* 4H-SiC, chlorine-for-carbon substitution adjacent to a vanadium-for-silicon substitution, 4H polytype, charge +3, spin 1/2, on the quasi-cubic site of C and the quasi-cubic site of Si, about Cs symmetry, nucleus: C with 3 Si at 1.86 to 1.87 Å and 1 V at 1.95 Å, 1.95 Å from the atom with the most spin, mean of 2 alike: PBEsol on HSE06 geometries isotropic ¹³C hyperfine coupling a -9.76 MHz, axial ¹³C hyperfine coupling b (A∥ = a + 2b) 3.56 MHz, net spin on the atom (in its Voronoi cell) 0.026 electrons
* C (Fd-3m), S on C's site next to Si on C's site, charge -1, spin 1/2, about Cs symmetry, nucleus: C with 4 C at 1.53 to 1.59 Å, 4.55 Å from the atom with the most spin: PBEsol on HSE06 geometries isotropic ¹³C hyperfine coupling a 59.4 MHz, axial ¹³C hyperfine coupling b (A∥ = a + 2b) -0.23 MHz, net spin on the atom (in its Voronoi cell) 0.017 electrons